compound; symmetry; case; theory; result
In₂Ga₃AlN₆; Cm; under biaxial strain of +1.2% in the (100) plane; MACE-MPA-0+D3(BJ) (machine-learned potential); "elastic strain energy 3.007 meV atom⁻¹; ⟨σ∥⟩ (tension positive) 3.140 GPa"
ordered GaP₀.₅As₀.₅; P3m1; -; DFT-LDA; volume 21.2 Å3/atom